crystal; system; theory; local spin population from Voronoi analysis [electrons]
Si; boron–chromium complex (B_Si–Cr_i), charge +1, spin 2, about Cs symmetry, nucleus: Cr with 1 B at 2.23 Å and 9 Si at 2.47 to 2.82 Å, part of the defect and with the most spin; r2SCAN on HSE06 geometries; 3.422
4H-SiC; boron–fluorine complex (B_C–F_i), 4H polytype, charge +1, spin 1/2, on the quasi-cubic site of C, about Cs symmetry, nucleus: Si with 1 F at 1.68 Å and 3 C at 1.82 to 1.84 Å, 2.96 Å from the atom with the most spin; r2SCAN on HSE06 geometries; 0.004